DFT results

Au substituting for Co (next to 2 Co, 2 Pt and 6 Si) in Co2PtPdSi4 (Pm) (1 in 8) was studied in DFT-PBEsol, where its D(E) averaged from about 0.4 eV below to about 0.4 eV above E_F equals 0.269 states/eV per atom. NiCo2Fe (P3m1) was studied in DFT-PBEsol, where its D(E) averaged from about 0.4 eV below to about 0.4 eV above E_F equals 1.055 states/eV per atom, its spin polarization near E_F equals -36.37 % and its maximum local spin moment equals 2.282 μB. Within LAK, ordered PtSSe0.6Te0.4 (Cm) is found to have a D(E) averaged from about 0.4 eV below to about 0.4 eV above E_F of 0.174 states/eV per atom. A neutral W-on-Ta antisite in TaWC2 (Pmm2) (32-atom cell) was studied in DFT-r2SCAN, where its D(E) averaged from about 0.4 eV below to about 0.4 eV above E_F equals 0.523 states/eV per atom. Within revPBE, the V_W^{0} defect (site 2 of 3) in W3TaS8 (Pmm2) (supercell of 24 atoms) is found to have a D(E) averaged from about 0.4 eV below to about 0.4 eV above E_F of 0.540 states/eV per atom. TiHf2CN2 (Imm2) was studied in WC, where its D(E) averaged from about 0.4 eV below to about 0.4 eV above E_F equals 0.304 states/eV per atom. A neutral W vacancy in WTiMoS6 (P3m1) (36-atom cell) was studied in GFN1-xTB (tight binding), where its D(E) averaged from about 0.4 eV below to about 0.4 eV above E_F equals 0.330 states/eV per atom. Co3Cd2MgO6 (Cm) was studied in DFT-PBE (remark: doubtful), where its D(E) averaged from about 0.4 eV below to about 0.4 eV above E_F equals 0.518 states/eV per atom.